Computed values

Ca-Zr co-doped wurtzite AlN with 8.33% Ca and 8.33% Zr on the cation sites, (0001) film, +2% biaxial strain, one Al₄₀Ca₄Zr₄N₄₈ SQS, lowest-barrier unconstrained switching path found, 48 f.u.
functional: r2SCAN+rVV10
saddle-point volume per cation site: 23.08 Å^3
(c/a)_TS: 1.523
theoretical electronic band gap (at the transition state): 2.74 eV

wurtzite AlN with C and O substituting for 4.17% and 4.17% of the anions, respectively, σ = 0, Al₄₈C₂N₄₄O₂ cell, uniform +P → layered hexagonal → −P switching
functional: r2SCAN+rVV10
saddle-point volume per cation site: 19.66 Å^3
(c/a)_TS: 1.295
theoretical electronic band gap (at the transition state): 3.79 eV

zinc blende AlN with Be on 16.7% of the cation sites and Si on 16.7% of the cation sites, stress-free, one quasi-random Al32Be8Si8N48 cell
functional: r2SCAN+rVV10
cell volume normalized per cation site: 19.48 Å^3

Sr-Ge co-doped wurtzite GaN with 16.7% Sr and 16.7% Ge on the cation sites, σ = 0, Ga₃₂Sr₈Ge₈N₄₈ SQS (one configuration), lowest path found for P reversal of 48 f.u., no constraint on the path
functional: r2SCAN+rVV10
saddle-point volume per cation site: 25.52 Å^3
(c/a)_TS: 1.638
theoretical electronic band gap (at the transition state): 0.89 eV

Sr-Ge co-doped wurtzite AlN with 12.5% Sr and 12.5% Ge on the cation sites, σ = 0, Al₃₆Sr₆Ge₆N₄₈ SQS (one configuration), lowest path found for P reversal of 48 f.u., no constraint on the path
functional: r2SCAN+rVV10
saddle-point volume per cation site: 23.30 Å^3
(c/a)_TS: 1.621
theoretical electronic band gap (at the transition state): 1.63 eV

polar orthorhombic ZrO₂ (space group 29) with cation-site Er at 6.25% and compensating O vacancies on 1.56% of the O sublattice, ε = -2% (biaxial), (001) film, Zr₃₀Er₂O₆₃ SQS supercell, uniform P reversal along the tetragonal-mediated path
functional: r2SCAN+rVV10
remark: 4f levels left out
saddle-point volume per cation site: 33.29 Å^3
theoretical electronic band gap (at the transition state): 4.08 eV

La-doped polar orthorhombic HfO₂ (Pca2₁) with La on 6.25% of cation sites, compensating vacancies on 1.56% of O sites, and the dopants filling adjacent cation planes normal to b in turn, fully relaxed Hf₃₀La₂O₆₃ supercell
functional: r2SCAN+rVV10
cell volume normalized per cation site: 33.78 Å^3
⟨δ_polar⟩ of the anions from fluorite sites: 0.276 Å

wurtzite AlN with Mg on 8.33% of the cation sites and Ge on 8.33% of the cation sites, stress-free, one quasi-random Al40Mg4Ge4N48 cell, uniform polarization reversal through the layered hexagonal structure
functional: r2SCAN+rVV10
saddle-point volume per cation site: 19.97 Å^3
(c/a)_TS: 1.296
theoretical electronic band gap (at the transition state): 2.81 eV

Mg-Si co-doped wurtzite GaN with 16.7% Mg and 16.7% Si on the cation sites, (0001)-oriented film at +2% epitaxial strain, biaxial, one Ga₃₂Mg₈Si₈N₄₈ special quasirandom structure, uniform switching through the hexagonal layered (h-BN-type) phase
functional: r2SCAN+rVV10
saddle-point volume per cation site: 21.33 Å^3
(c/a)_TS: 1.464
theoretical electronic band gap (at the transition state): 2.04 eV

polar orthorhombic (Pca21) HfO2 with Ce on 12.5% of the cation sites, (111) film at -2% biaxial strain, one quasi-random Hf28Ce4O64 cell, lowest unconstrained path found for polarization reversal in 32 formula units
functional: r2SCAN+rVV10
remark: the saddle is unconfirmed
saddle-point volume per cation site: 34.33 Å^3
theoretical electronic band gap (at the transition state): 2.50 eV

polar orthorhombic HfO₂ (space group 29) with cation-site Be at 3.12% and compensating O vacancies on 1.56% of the O sublattice, polar-phase (001) in-plane lattice, ε∥ = +2%, this phase in its lowest-energy epitaxial orientation, single quasirandom Hf₃₁BeO₆₃ supercell
functional: r2SCAN+rVV10
cell volume normalized per cation site: 34.01 Å^3
mean in-plane stress (tensile positive): 6.9 GPa

Be-Zr co-doped wurtzite GaN with 8.33% Be and 8.33% Zr on the cation sites, σ = 0, Ga₄₀Be₄Zr₄N₄₈ SQS (one configuration), lowest path found for P reversal of 48 f.u., no constraint on the path
functional: r2SCAN+rVV10
saddle-point volume per cation site: 23.17 Å^3
(c/a)_TS: 1.621
theoretical electronic band gap (at the transition state): 2.21 eV

polar orthorhombic (Pca21) ZrO2 with La on 6.25% of the cation sites and compensating vacancies on 1.56% of the O sites, clamped to the polar phase's (001) plane at -2% biaxial strain, in its own lowest orientation, one quasi-random Zr30La2O63 cell
functional: r2SCAN+rVV10
cell volume normalized per cation site: 34.45 Å^3
mean in-plane stress (tensile positive): -1.1 GPa

Mg,W co-doped antipolar orthorhombic Pbca ZrO₂ with 6.25% Mg and 6.25% W on the cation sites, zero external stress, random alloy modelled by one Zr₂₈Mg₂W₂O₆₄ SQS
functional: r2SCAN+rVV10
cell volume normalized per cation site: 33.23 Å^3

AlN:Mg,Ti (16.7 and 16.7 cat%, respectively), layered hexagonal structure with the layers fixed flat, wz (0001) in-plane lattice, ε∥ = -1%, 1 SQS, Al₃₂Mg₈Ti₈N₄₈
functional: r2SCAN+rVV10
cell volume normalized per cation site: 19.18 Å^3
lattice parameter ratio c/a: 1.412
mean in-plane stress (tensile positive): -36.6 GPa

polar orthorhombic (Pca21) HfO2 with Sr on 3.12% of the cation sites and Mo on 3.12% of the cation sites, stress-free, one quasi-random Hf30SrMoO64 cell, uniform polarization reversal with oxygen crossing the cation planes, through Pbcm
functional: r2SCAN+rVV10
saddle-point volume per cation site: 32.64 Å^3
theoretical electronic band gap (at the transition state): 2.06 eV

antipolar orthorhombic (Pbca) ZrO2 with Pr on 12.5% of the cation sites and compensating vacancies on 3.12% of the O sites, stress-free, one quasi-random Zr28Pr4O62 cell
functional: r2SCAN+rVV10
cell volume normalized per cation site: 34.88 Å^3

antipolar orthorhombic (Pbca) HfO2 with Sn on 6.25% of the cation sites, clamped to the polar phase's (001) plane at 0% biaxial strain, in its own lowest orientation, one quasi-random Hf30Sn2O64 cell
functional: r2SCAN+rVV10
cell volume normalized per cation site: 32.79 Å^3
mean in-plane stress (tensile positive): -0.6 GPa

Y,Nb-codoped polar orthorhombic HfO₂ (Pca2₁) with 6.25% Y and 6.25% Nb on the cation sites, polar-phase (001) in-plane lattice, ε∥ = 0%, this phase in its lowest-energy epitaxial orientation, single quasirandom Hf₂₈Y₂Nb₂O₆₄ supercell
functional: r2SCAN+rVV10
cell volume normalized per cation site: 33.32 Å^3
mean in-plane stress (tensile positive): 0.0 GPa

tetragonal (P42/nmc) ZrO₂ co-doped with 6.25 at.% Sr and 12.5 at.% Nb (cation basis), zero external stress, random alloy modelled by one Zr₂₆Nb₄Sr₂O₆₄ SQS
functional: r2SCAN+rVV10
remark: the tetragonal cell is distorted, and is tetragonal only on average
cell volume normalized per cation site: 34.64 Å^3

Si,Ce co-doped antipolar orthorhombic Pbca HfO₂ with 3.12% Si and 3.12% Ce on the cation sites, zero external stress, random alloy modelled by one Hf₃₀SiCeO₆₄ SQS
functional: r2SCAN+rVV10
cell volume normalized per cation site: 32.94 Å^3

Ce:ZrO₂ in the antipolar Pbca phase, 12.5 cation% Ce, polar-phase (001) in-plane lattice, ε∥ = 0%, this phase in its lowest-energy epitaxial orientation, single quasirandom Zr₂₈Ce₄O₆₄ supercell
functional: r2SCAN+rVV10
cell volume normalized per cation site: 34.54 Å^3
mean in-plane stress (tensile positive): -0.5 GPa

polar Pca2₁ orthorhombic Hf₀.₅Zr₀.₅O₂, (101) film, 0% biaxial strain, one Hf₁₆Zr₁₆O₆₄ SQS, lowest-barrier unconstrained switching path found, 32 f.u.
functional: r2SCAN+rVV10
saddle-point volume per cation site: 33.33 Å^3
theoretical electronic band gap (at the transition state): 4.62 eV

La,Ta-codoped polar orthorhombic ZrO₂ (Pca2₁) with 6.25% La and 6.25% Ta on the cation sites, 0% biaxially strained (001) film, disorder represented by a single Zr₂₈La₂Ta₂O₆₄ SQS, concerted polarization flip via Pbcm as the oxygens pass between cations from one side of their plane to the other
functional: r2SCAN+rVV10
saddle-point volume per cation site: 33.80 Å^3
theoretical electronic band gap (at the transition state): 4.13 eV

polar orthorhombic (Pca21) ZrO2 with Ho on 12.5% of the cation sites and compensating vacancies on 3.12% of the O sites, stress-free, one quasi-random Zr28Ho4O62 cell
functional: r2SCAN+rVV10
remark: a more distorted form of the stress-free polar phase is lower
cell volume normalized per cation site: 34.71 Å^3
⟨δ_polar⟩ of the anions from fluorite sites: 0.245 Å

polar orthorhombic (Pca21) ZrO2 with Be on 3.12% of the cation sites and compensating vacancies on 1.56% of the O sites, (111) film at -2% biaxial strain, one quasi-random Zr31BeO63 cell, uniform polarization reversal through the tetragonal structure
functional: r2SCAN+rVV10
saddle-point volume per cation site: 33.35 Å^3
theoretical electronic band gap (at the transition state): 4.34 eV

Li-Si co-doped wurtzite GaN with 2.08% Li and 4.17% Si on the cation sites, zero stress, one Ga₄₅Si₂LiN₄₈ SQS supercell, coherent switching path through the planar layered-hexagonal structure
functional: r2SCAN+rVV10
saddle-point volume per cation site: 21.94 Å^3
(c/a)_TS: 1.421
theoretical electronic band gap (at the transition state): 1.86 eV

polar orthorhombic Hf₀.₅Zr₀.₅O₂ (space group 29) with cation-site Ca at 6.25% and compensating O vacancies on 3.12% of the O sublattice, (111) film, +2% biaxial strain, one Hf₁₅Zr₁₅Ca₂O₆₂ SQS, lowest-barrier unconstrained switching path found, 32 f.u.
functional: r2SCAN+rVV10
saddle-point volume per cation site: 34.32 Å^3
theoretical electronic band gap (at the transition state): 3.98 eV

Al,V-codoped polar orthorhombic ZrO₂ (Pca2₁) with 3.12% Al and 3.12% V on the cation sites, σ = 0, Zr₃₀AlVO₆₄ SQS (one configuration), lowest path found for P reversal of 32 f.u., no constraint on the path
functional: r2SCAN+rVV10
saddle-point volume per cation site: 33.86 Å^3
theoretical electronic band gap (at the transition state): 2.40 eV

polar orthorhombic ZrO₂ (space group 29) with cation-site Lu at 6.25% and compensating O vacancies on 1.56% of the O sublattice, polar-phase (111) in-plane lattice, ε∥ = -2%, this phase in its lowest-energy epitaxial orientation, single quasirandom Zr₃₀Lu₂O₆₃ supercell
functional: r2SCAN+rVV10
cell volume normalized per cation site: 33.42 Å^3
mean in-plane stress (tensile positive): -7.6 GPa

nonpolar Pbcn phase of HfO₂ with 6.25% cation-site Al and 3.12% anion-site H substitution, zero external stress, random alloy modelled by one Hf₃₀Al₂O₆₂H₂ SQS
functional: r2SCAN+rVV10
cell volume normalized per cation site: 35.89 Å^3

GaN:Mg,Mo (25 and 8.33 cat%, respectively), layered hexagonal structure with the layers fixed flat, zero external stress, random alloy modelled by one Ga₃₂Mg₁₂Mo₄N₄₈ SQS
functional: r2SCAN+rVV10
remark: an electronic state is unsure
cell volume normalized per cation site: 22.81 Å^3
lattice parameter ratio c/a: 1.343